First-principles data

the gas-phase dissociation PhPO3H2⁺ → Ph + PO(OH)2⁺ (parent molecule: phenylphosphonic acid) was studied in ωB97M-V//ωB97X-D3(BJ) (remark: not checked against measurements), where its E<sub>diss</sub> at 0 K equals 3.20 eV.

the gas-phase dissociation MoCp(CO)⁺ → MoCp⁺ + CO was studied in ωB97M-V//ωB97X-D3(BJ) (remark: not checked against measurements), where its E<sub>diss</sub> at 0 K equals 1.43 eV.

the breakup of the free negative ion SO<sub>2</sub>(OH)⁻ into SO(OH)⁻ and O fragments was studied in ωB97M-V//ωB97X-D3(BJ) (remark: not checked against measurements), where its E<sub>diss</sub> at 0 K equals 5.99 eV.

the gas-phase dissociation Pt(MeCp)Me⁺ → PtMe⁺ + MeCp was studied in ωB97M-V//ωB97X-D3(BJ) (remark: not checked against measurements; spin-contaminated; lacks the spin-orbit correction), where its E<sub>diss</sub> at 0 K equals 4.35 eV.

Within ωB97M-V//ωB97X-D3(BJ), the gas-phase dissociation ZrCp(NH2)3⁻ → Zr(NH2)3⁻ + Cp (remark: not checked against measurements; more diffuse functions might bind the anion more; the ion is at best metastable) is found to have an E<sub>diss</sub> at 0 K of 3.64 eV.

the gas-phase dissociation TaOBr2⁺ → TaOBr + Br⁺ was studied in ωB97M-V//ωB97X-D3(BJ) (remark: not checked against measurements; a ground state's spin is unsure), where its E<sub>diss</sub> at 0 K equals 7.67 eV.

Within ωB97M-V//ωB97X-D3(BJ), the gas-phase dissociation InHMe2⁺ → InMe2 + H⁺ (remark: not checked against measurements) is found to have an E<sub>diss</sub> at 0 K of 8.12 eV.

Within ωB97M-V//ωB97X-D3(BJ), the gas-phase dissociation TiCl3(NHtBu)⁺ → TiCl2(NHtBu) + Cl⁺ (remark: not checked against measurements; the ion is at best metastable) is found to have an E<sub>diss</sub> at 0 K of 7.97 eV.